Computed values

formula & symmetry & case & functional & result \\
\hline
wurtzite zinc oxide & P63mc, No. 186 & Mo_Zn defect, charge +3, spin 1/2, about Cs symmetry, nucleus: Zn with 4 O at 1.95 to 2.09 Å, 3.46 Å from the atom with the most spin, mean of 2 alike & PBEsol on HSE06 geometries & ⁶⁷Zn quadrupolar coupling constant CQ 18.1 MHz; net unpaired spin inside the atomic Voronoi polyhedron 0.009 electrons \\
bixbyite indium oxide & - & Zn_In–N_O, charge +1, spin 1/2, on the In site with 6 O at a mean 2.19 Å, about C1 symmetry, nucleus: Zn with 5 O at 2.02 to 2.15 Å, part of the defect, 2.34 Å from the atom with the most spin & DFT-HSE06 & ⁶⁷Zn quadrupolar coupling constant CQ 24.1 MHz; η 0.55; net unpaired spin inside the atomic Voronoi polyhedron 0.012 electrons; PAW-sphere s spin population of the atom -0.006 electrons; atomic p spin population ρp (PAW sphere) -0.005 electrons; integrated d spin density inside the atomic PAW sphere 0.018 electrons \\
monoclinic IGZO (InGaZnO4) & P2/m, No. 10 & Mg_Zn–Li_Zn, Ga and Zn ordered in rows, charge +1, spin 1, about Cs symmetry, nucleus: Zn with 4 O at 1.96 to 2.04 Å, 2.04 Å from the atom with the most spin, mean of 2 alike & DD-PBE0 on HSE06 geometries & ⁶⁷Zn quadrupolar coupling constant CQ 14.6 MHz; net unpaired spin inside the atomic Voronoi polyhedron -0.002 electrons \\
β-gallium oxide & C2/m, No. 12 & Zn_Ga–In_Ga, charge 0, spin 1/2, on the Ga site with 4 O at a mean 1.84 Å and the Ga site with 6 O at a mean 2.00 Å, about Cs symmetry, nucleus: Zn with 4 O at 1.88 to 2.02 Å, part of the defect, 2.02 Å from the atom with the most spin & DD-PBE0 on HSE06 geometries & ⁶⁷Zn quadrupolar coupling constant CQ 28.7 MHz; net unpaired spin inside the atomic Voronoi polyhedron 0.015 electrons \\